Computed values

gaseous HfBr4 was studied in PBE0-D3(BJ), where its central Hf to ligand Br bond distance equals 2.449 angstrom, its intrinsic atomic orbital charge of the central Hf atom equals 1.05 e and its Bader charge of the central Hf atom equals 2.27 e.